Compound; Space group; Case; Method; Remark; Result
non-crystalline HfAl2O5; -; reaction Hf-O + H2O → Hf-OH + H-O of one molecule with one Hf-O bond, one typical site with d(Hf–O) = 2 Å, CN(attacked Hf) = 7 O, CN(leaving O) = 1 Al + 2 Hf, angles at O = 103° and 121° to this bond; r2SCAN on r2SCAN+rVV10 geometries; "the same calculation in r2SCAN+rVV10 missed its lab check on reaction energies; a learned potential made the glass; other bonds change too; the search is unsure in glasses with a metal; the attacked bond doesn't fully break"; reaction energy ΔE referenced to the isolated molecule and the bare glass, negative if favorable 0.31 eV
HiPr-amd adsorbed on Co(0001); -; HiPr-amd: N,N'-diisopropylacetamidine; detailed balance with unit sticking on r2SCAN+rVV10//rev-vdW-DF2; the same calculation in rev-vdW-DF2 missed its lab check on binding energies; "log10 of the desorption rate constant in s⁻¹ at 200 °C 4.1; log10 of the desorption rate constant in s⁻¹ at 300 °C 7.0; log10 of the desorption rate constant in s⁻¹ at 400 °C 9.0"
a-InGaZnO (In:Ga:Zn = 1:3:2); -; "Ga atom (neighbours O at 1.83, 1.83, 1.83 and 1.89 Å; nearest metal Zn at 2.82 Å; 3.97 Å from the defect) at interstitial H (charge +1; as a hydroxyl; nearest metals Zn at 2.2 Å, Zn at 2.4 Å, Ga at 2.4 Å, Zn at 2.5 Å and Zn at 2.5 Å)"; r2SCAN ΔSCF; "not checked against measurements; a learned potential made the glass; without the cell's charged background, about 0.2 eV higher per unit of positive charge"; gallium 2p core-level binding energy minus its mean value in the film without defects 0.12 eV
amorphous InGaZnO4 (a-InGaZnO4); -; "In atom (neighbours O at 2.09, 2.11, 2.14, 2.20, 2.23 and 2.37 Å; nearest metal In at 3.02 Å; 4.89 Å from the defect) at an O vacancy (charge +1; the missing O was bonded to 1 Ga and 2 Zn; nearest metals Zn at 1.8 Å, Zn at 2.6 Å, Ga at 3.5 Å, Zn at 3.6 Å and Zn at 3.6 Å)"; HSE06 on r2SCAN geometries; "a learned potential made the glass; it may ionize in a larger cell; this form is never the stable one in HSE06"; "l = 0 component of the spin population in the atom's PAW augmentation sphere 0.001 electrons; p spin population ρp inside the atom's PAW sphere 0.001 electrons; d spin density integrated over the atom's PAW sphere 0.000 electrons"
Al0.25Ga0.75N with Si3N4 films on its polar faces; -; "N atom (bonded to 3 Si at 1.65 to 1.76 Å; 3.0 Å from the defect's centre; 5.5 Å into the amorphous Si3N4 from the interface at the metal face (0001) of Al0.25Ga0.75N) at an N vacancy (charge +1; 3.4 Å into the amorphous Si3N4 from the interface at the metal face (0001) of Al0.25Ga0.75N) in a stack"; PBEsol ΔSCF on HSE06 geometries; "atoms' shifts narrowly missed their lab check; one small model of the interface; includes this model's interface dipole"; "N 1s XPS peak shift towards higher binding energy from the mean peak position inside defect-free Al0.25Ga0.75N 0.44 eV; N 1s ΔBE (initial-state part, ref. mean BE inside Al0.25Ga0.75N without the defect) -0.23 eV; total N 1s BE shift minus its initial-state part (ref. mean line inside defect-free Al0.25Ga0.75N) 0.67 eV"
amorphous Ga2O3; -; "O atom (bonded to 3 Ga; 2.68 Å from the defect) at an O vacancy (charge +2; the missing O was bonded to 3 Ga; nearest metals Ga at 2.4 Å, Ga at 2.5 Å, Ga at 2.6 Å, Ga at 3.5 Å and Ga at 3.5 Å)"; LAK on r2SCAN geometries; "such values missed their lab check; a learned potential made the glass; includes a lasting rearrangement of the glass; the sign means little, as η is near 1"; ¹⁷O quadrupolar coupling constant C_Q -5.36 MHz
monoclinic O2Zr; -; point defect La_Zr, charge +1, spin 1, about C1 symmetry, nucleus: O with 2 Zr at 2.05 to 2.24 Å, 1 O at 2.29 Å and 1 La at 2.36 Å, with the most spin, mean of 2 alike; HSE06; a lower, rearranged state exists; p contribution to the site's PAW-sphere spin magnetisation 0.428 electrons
GaZr; #141; structure optimized with r2SCAN; r2SCAN + Boltzmann transport with a constant relaxation time; "this method missed its lab check on Hall coefficients for a constant mean free path; the mean Hall coefficient's sign depends on the scattering that is assumed; so anisotropic that a polycrystal's value can lie far from the mean"; "low-field ordinary Hall constant at 295 K for a field applied along the a direction (positive if hole-like) 0.703 ×10⁻¹⁰ m³/C; ordinary Hall coefficient R0 in the low-field limit (T = 295 K, H ∥ c, negative for electrons) 0.917 ×10⁻¹⁰ m³/C; direction-averaged ordinary low-field Hall coefficient RH at 295 K (negative for electrons) 0.774 ×10⁻¹⁰ m³/C"